Calculations on BaGa2SeSTe2 in Ama2 with DFT (r2SCAN) yield a m_e* of 0.38 m_e.